Simulation summary

PBE+U gives O5 Ti1 W1 (Pmc21) (remark: doubtful) a directionally averaged hole effective mass (harmonic mean) of 6.512 m0.
DFT (PBEsol) gives Al2 F9 In1 (P4/mmm) (at 6 gigapascals) a (V − V_0)/V_0 of -4.707 %.
PET-MAD-S 1.6 (machine-learned potential) predicts that Li4 N4 Nb1 Sc1 (P2/m) (uniaxial strain ∥ [100]: -3%, transverse dimensions constant) has an energy difference ΔE with respect to the unstrained lattice of 6.026 meV per atom and a σ_uniaxial (tensile > 0) of -7.174 GPa.
DFT (PBE) gives Mo1 N2 Ti1 (P63/mmc) an average DOS within approximately ±0.2 eV of the Fermi level of 0.608 states/eV per atom, a Hill-averaged shear modulus G_H of 206.6 GPa, an aggregate Young's modulus Y (VRH) of 505.9 GPa, a c11 of 530.9 GPa, a c12 of 177.1 GPa and a c13 of 153.5 GPa.